Simulation summary

GaIn2Sb3 (space group P3m1) / r2SCAN / bulk modulus K: 45 GPa
GeSi3Sn2 (space group I-4m2), at 1 gigapascals / GFN1-xTB (tight binding) / minimum optical phonon frequency ω_min at the Γ point (imaginary modes negative): 20.79 cm^-1
BaHf2O6Sr (space group P4/mmm), -1.5% uniaxial deformation along [110] / LDA / volume: 13.6 Å³/atom
ClIIn2 (space group Amm2), +0.75% uniaxial deformation along [010] / rev-vdW-DF2 / volume: 33.8 Å³/atom